Calculated properties

H_i in a-In-Ga-Mg-O (In:Ga:Mg = 1:1:1), model 1 (154 atoms/cell), Fermi level at EC, reservoir ½H₂; DD-PBE0 (remark: a learned potential made the glass; not checked against measurements); formation energy at the most stable site (charge -1, counting only the hydride at -1) -0.06 eV
interstitial H in amorphous In-Si-Zn oxide (In:Si:Zn = 3:1:2), mean over samples, Fermi level at the conduction band minimum, against ½H2; HSE06 (relaxed in HSE06) (remark: a learned potential made the glass; not checked against measurements); formation energy at the most stable site (charge +1) -0.95 eV; formation energy at the most stable site (charge -1, counting only the hydride at -1) 0.45 eV
amorphous indium titanium oxide (In:Ti = 5:1 in atomic ratio) with interstitial hydrogen, model 6 (155 atoms/cell), Fermi level at EC, reservoir ½H₂; HSE06 hybrid DFT (remark: a learned potential made the glass; not checked against measurements); formation energy at the most stable site (charge +1) -1.21 eV; formation energy at the most stable site (charge -1, counting only the hydride at -1) 0.77 eV
amorphous indium tin oxide (In:Sn = 9:1 in atomic ratio) with interstitial hydrogen, model 3 (153 atoms/cell), Fermi level at EC, reservoir ½H₂; DD-PBE0 (remark: a learned potential made the glass; not checked against measurements; includes a lasting rearrangement of the glass); formation energy at the most stable site (charge -1, as a hydroxyl beside two trapped electrons) 0.47 eV
an O vacancy in amorphous In-Zn oxide (In:Zn = 1:1), 162-atom sample no. 3, Fermi level at the conduction band minimum, against ½O2; HISS (remark: a learned potential made the glass; not checked against measurements); formation energy at the most stable site (charge 0) 2.23 eV
interstitial H in amorphous In-Ga-Zn oxide (In:Ga:Zn = 5:1:6), 162-atom sample no. 5, Fermi level at the conduction band minimum, against ½H2; HISS (remark: a learned potential made the glass; not checked against measurements); formation energy at the most stable site (charge -1, counting only the hydride at -1) 0.12 eV
amorphous indium tungsten oxide (In:W = 5:1 in atomic ratio) with interstitial hydrogen, model 1 (165 atoms/cell), Fermi level at EC, reservoir ½H₂; HISS (remark: a learned potential made the glass; not checked against measurements); formation energy at the most stable site (charge +1) -0.74 eV; formation energy at the most stable site (charge -1, counting only the hydride at -1) 0.00 eV